Computed values

[DFT (PBE)] B4Sb3P [P-43m]: E_mix (ref. BP and BSb, both F-43m) = 92.81 meV atom⁻¹